With GGA-PBE, we obtain for KNa3Ta2Nb2O12 (P-4m2) (remark: doubtful: the cell and its end members may not have kept one structure) an energy of mixing from K2TaNbO6 and Na2TaNbO6 in the Fm-3m structure of 0.681 meV/atom.